Calculated properties

alpha-Br$_3$CsPb, at a pressure of 1.5 GPa by revPBE+SOC → electron effective mass m* 0.12 mₑ
Pb3S2Se in P2/m by DFT (LDA) → calculated band gap E$_g$ 0.00 eV
monoclinic AsB$_4$PSb$_2$ in Cm, No. 8 by PET-OMAD-S (machine-learned potential) → incompressibility 122 GPa
MoSeTe, sheet by hybrid DFT (HSE06) (remark: doubtful) → ionisation energy 4.84 eV
monoclinic Mo$_2$S$_3$Te$_5$W$_2$ in Pm, No. 6 by optB88-vdW (remark: doubtful: it includes the strain energy of another functional's geometry) → formation energy from the elements -0.38 eV/atom
rhombohedral S$_8$Sn$_3$Ti in R$\bar{3}$m, No. 166, in the HfSn$_3$S$_8$ lattice by DFT-PBE → frequency of the lowest Γ-point optical mode (negative values denote imaginary frequencies) -85.00 1/cm
tetragonal O$_2$V in I4/m, No. 87, at a pressure of 15 GPa by DFT (LDA) → largest atomic spin magnetic moment 1.073 μB
SnSSe, sheet, +0.75% uniaxial strain in its plane, at right angles to a shortest lattice vector by vdW-DF2 (remark: doubtful) → ionisation energy 6.87 eV
tetragonal ClCs$_2$F in P4/mbm, No. 127, in the Cs$_2$FBr lattice by SevenNet-0 (machine-learned potential) (remark: without LO-TO splitting) → highest optical phonon frequency at Γ 183 1/cm
monoclinic CdMg$_5$O$_6$ in C2/m, No. 12, ε$_{biax}$ = +0.75% in the (001) plane by PET-MAD-S 1.6 (machine-learned potential) → atomic volume 10.1 Å^3/atom
orthorhombic ordered Ge$_{0.25}$Si$_{0.75}$O$_2$ in Pmmm, No. 47 by DFT-PBE → calculated minimum direct energy gap 3.977 eV
tetragonal ordered W$_{0.875}$Mo$_{0.125}$ in P$\bar{4}$m2, No. 115, -3% uniaxial deformation along [110] by DFT (r2SCAN) → atomic volume 16.0 Å^3/atom
monoclinic AuCuSn$_2$ in C2/m, No. 12 by SCAN → atomic volume 20.2 Å^3/atom
Ce3Hg in I4/mmm by DFT (LDA) → net magnetic moment μ 0.00 μB per atom
cubic AuNb$_6$Pt in Pm$\bar{3}$, No. 200, ε$_{biax}$ = -0.8% in the (001) plane by DFT-PBEsol → mean density of states in a window of roughly ±0.2 eV centred on E$_F$ 1.175 states/eV per atom
tetragonal As$_2$Ga$_3$Sb in I$\bar{4}$m2, No. 119 by PBEsol+D3 → atomic volume 24.4 Å^3/atom
ThCr2Si2-type As$_2$BaRu$_2$ by DFT-PBEsol → mean density of states in a window of roughly ±0.2 eV centred on E$_F$ 0.342 states/eV per atom, directionally averaged bare plasma frequency 3.023 eV, intraband plasma frequency ω$_p$ (E ∥ ab) 3.197 eV, Drude plasma frequency for light polarized along c 2.641 eV, direction-averaged ρλ 26.24 10⁻¹⁶ Ω m², (ρλ)_ab 24.40 10⁻¹⁶ Ω m²
NaZn13 in Fm-3c by DFT-PBEsol → cell length a 12.04 Å, volumetric mass density 6.645 g/cm^3, mean NN distance 2.595 Å [expt.: a = 12.295 Å (cubic)]
2H-CSi in P6$_3$mc, No. 186, ε$_{biax}$ = +0.75% in the (0001) plane by CHGNet 0.3.0 (machine-learned potential) → frequency of the lowest Γ-point optical mode (negative values denote imaginary frequencies) 152.4 1/cm
wurtzite Si$_{0.5}$Ge$_{0.5}$ in P6$_3$mc, No. 186 by DFT (LDA) → atomic volume 21.1 Å^3/atom
rhombohedral AuLiO$_6$Ta$_2$ in R3, No. 146 by GW (G0W0 from PBE) → calculated minimum direct energy gap 2.907 eV
CInNb$_2$ MAX phase by DFT-PBEsol → frequency of the lowest Γ-point optical mode (negative values denote imaginary frequencies) 68.26 1/cm
monoclinic GeO$_8$SiSn$_2$ in C2, No. 5 by MACE-MPA-0+D3(BJ) (machine-learned potential) → incompressibility 11 GPa
MgZnGe2O6 in R3, on the lattice of MgZnSn2O6 by PW91 → electron effective mass m* 0.22 mₑ